Calculated properties

Sc₄IrCu₃ [#123] was studied in r²SCAN, where its wavelength of the dip in R(λ) equals 450 nm and its reflectivity at the bottom of the spectral dip equals 30 %.